Crystal	Case	Method	Remark	Transition level above valence band (+2/0) [eV]
interstitial Mg atom in sp²-bonded a-BN	ensemble mean over amorphous models, lowest-energy site in each	PBEsol on r2SCAN geometries	not checked against measurements; the glass is a bond-switching model; this method may prefer other sites; a charge between them is left out, as it didn't stay on the guest	0.19